Crystal; System; Functional; Remark; log10(R_Mo(110)/R_Ta₂O₅) for uptake at 150 °C; log10(R_Mo(110)/R_Ta₂O₅) for uptake at 250 °C; log10(R_Mo(110)/R_Ta₂O₅) for uptake at 350 °C
clean Mo(110) vs. amorphous Ta₂O₅ with 4.7 OH/nm²; initial uptake of Mo(CO)6 with no inhibitor, precursor at 10 Pa; transition-state theory on r2SCAN+rVV10 (no better than guessing on published processes); "this method missed its lab check on sticking probabilities; first steps on ideal surfaces, not a film's selectivity; one patch of a glass that a learned potential made; the slab has a lower form; this approach missed its lab check on selectivity; uptake on Mo(110) may be too high"; 10.3; 9.2; 8.4